{"compound": "Ta2YLuO8", "space_group": "P2", "method": "SevenNet-l3i5 (machine-learned potential)", "formation energy [eV/atom]": -3.27}
{"compound": "IrPt2TiSi4", "space_group": "Pm", "method": "DFT-PBE", "mean Ti-site bond distance (CN = 10) [Å]": 2.712}